At the DFT (r2SCAN) level, intermetallic YMgZn2 in No. 225 shows an interband ε2 (3 eV) of 20 and an interband ε2 (5 eV) of 5.3. At the DFT (r2SCAN) level, As1 La1 P1 Rh2 in No. 129 shows a field gradient Vzz (La) of -3.36 ×10²¹ V/m², a field gradient's asymmetry (La) of 0.00, a quadrupole coupling size (La) of 16.7 MHz, a highest NQR line (La) of 3.59 MHz, a field gradient Vzz (As) of -0.47 ×10²¹ V/m² and a field gradient's asymmetry (As) of 0.00. At the DFT (r2SCAN) level, the thallium barium lanthanum fluoride TlBa2LaF8 in No. 119 shows a hole mass (in the ab plane) of 2.8 m_e. At the DFT (r2SCAN) level, Cu2Mg7O9 in P-1 shows a mean Bader basin volume (Cu) of 9.0 Å³, a mean Bader basin volume (Mg) of 4.5 Å³ and a mean Bader basin volume (O) of 13.3 Å³.